Simulation summary

r2SCAN run on V₆PtAl₅ (space group Immm, #71) finished: plasma frequency ω_p = 2.76 eV, √⟨v_F²⟩ = 3.48 ×10⁵ m/s, product of electrical resistivity ρ and carrier mean free path λ = 23.5 ×10⁻¹⁶ Ω m², ħω_p,min = 2.11 eV, maximum plasma energy ħω_p = 3.53 eV, ρλ product along the best axis = 14.3 ×10⁻¹⁶ Ω m²
r2SCAN run on LaCo₆Zn₆ (space group Immm, #71) finished: La local moment = -0.14 μB
r2SCAN shifted to the HSE06 gap run on aluminium monoxycarbide (space group I4̄2d, #122) finished: n(0) = 2.21, clamped-ion dielectric permittivity ε(∞) = 4.89, index of refraction at 589 nm = 2.30, long-wavelength Δn = 0.033, optical anisotropy Δn (589 nm) = 0.044, Abbe's number = 19 [measured: Al2CO (hexagonal, P63mc): refractive index 2.11 (at 589 nm, in the basal plane)]
r2SCAN run on LaNiRhSnSb (space group P4/nmm, #129) finished: D(E_F) = 0.72 per eV per atom
r2SCAN run on ZnIn₄Sn (space group P2₁/c, #14) finished: ΔE_f = 0.06 eV atom⁻¹
r2SCAN run on Fe5B3 (space group I4/mcm) finished: spectral reflectance R(λ) at 450 nm = 52 %, spectral reflectance R(λ) at 550 nm = 53 %, spectral reflectance R(λ) at 633 nm = 54 %, spectral reflectance R(λ) at 650 nm = 55 %
r2SCAN run on BaPdCuAl₅ (space group Imm2, #44) finished: single-crystal elastic constant C44 = 50.6 GPa, single-crystal elastic constant C55 = 51.1 GPa, single-crystal elastic constant C66 = 70.5 GPa
r2SCAN+U shifted to the HSE06 gap run on CrSO₄ (space group Cmcm, #63) finished: refractive index at 589 nm for light polarized along a = 1.70, real part of the refractive index for E ∥ b at 589 nm = 1.74, n (E ∥ c, λ = 589 nm) = 1.73